Simulation summary

## In5P3As2 (space group Cm, no. 8), uniaxial [010] strain of -1.2%
r²SCAN results
volume: 27 Å³ per atom

## GeSi4 (space group R3m), +3% uniaxial strain along [11-20]
SevenNet-l3i5 (machine-learned potential) results
volume: 21 Å³ per atom

## SnSi3 (space group P3m1, no. 156)
GGA-PBE results
volume: 24 Å³ per atom

## LuYAl2O6 (space group Fm-3m)
GGA-PBEsol results
volume: 10 Å³ per atom

## VWO5 (space group I4mm, no. 107)
r²SCAN results
volume: 16 Å³ per atom

## Pb6SeS5 (space group C2/m, no. 12), under biaxial strain of -0.75% in the (010) plane
GGA-PBE results
volume: 27 Å³ per atom

## Li2CuS2 (space group P-4m2, no. 115), P-4m2 site ordering, fraction of unlike pairs = 100%
GGA-PBE results
volume: 18 Å³ per atom

## Sr2HfNbO6 (space group P4/mmm, no. 123)
MACE-MPA-0 (machine-learned potential) results
volume: 14 Å³ per atom